Calculated properties

1. Pt7Au2 [No. 162]: PET-MAD-S 1.6 (machine-learned potential) lowest zone-center optical phonon frequency (negative if imaginary) 60.31 cm^-1
2. TiPdNiSn [No. 216]: PET-OMat-S (machine-learned potential) lowest zone-center optical phonon frequency (negative if imaginary) 85.98 cm^-1
3. SrAuP [No. 36]: DFT (PBEsol) lowest zone-center optical phonon frequency (negative if imaginary) 34.10 cm^-1
4. Sc3Ir2Ni [No. 123]: DFT (PBEsol) lowest zone-center optical phonon frequency (negative if imaginary) 79.83 cm^-1
5. MnAu6Ag2 [No. 12]: PET-OMat-S (machine-learned potential) lowest zone-center optical phonon frequency (negative if imaginary) 44.50 cm^-1
6. Ta3MnRu2 [P4/mmm]: MACE-MPA-0 (machine-learned potential) lowest zone-center optical phonon frequency (negative if imaginary) 60.70 cm^-1
7. CrRh8 [I4/mmm]: PET-OMat-S (machine-learned potential) lowest zone-center optical phonon frequency (negative if imaginary) 131.2 cm^-1
8. CoCu2Al4 [No. 12]: DFT (PBEsol) lowest zone-center optical phonon frequency (negative if imaginary) 80.57 cm^-1
9. BiTeS2O [No. 129]: DFT (PBEsol) lowest zone-center optical phonon frequency (negative if imaginary) 31.56 cm^-1
10. TiMo2 [No. 164]: EAM (force field) lowest zone-center optical phonon frequency (negative if imaginary) 149.8 cm^-1
11. HfZrAuAg [No. 99]: PET-OMAD-S (machine-learned potential) lowest zone-center optical phonon frequency (negative if imaginary) 111.4 cm^-1
12. Zr3Se4 [No. 12]: PET-MAD-S 1.6 (machine-learned potential) lowest zone-center optical phonon frequency (negative if imaginary) 70.78 cm^-1
13. Hf2Fe3Sn [No. 194]: DFT (PBEsol) lowest zone-center optical phonon frequency (negative if imaginary) 59.56 cm^-1
14. MgPtO3 [R3c]: MACE-MPA-0 (machine-learned potential) lowest zone-center optical phonon frequency (negative if imaginary) 165.7 cm^-1
15. Y3Ge2 [P4/mbm]: SevenNet-l3i5 (machine-learned potential) lowest zone-center optical phonon frequency (negative if imaginary) 83.26 cm^-1
16. In2GaSb3 [C2/m]: PET-OMAD-S (machine-learned potential) lowest zone-center optical phonon frequency (negative if imaginary) 15.13 cm^-1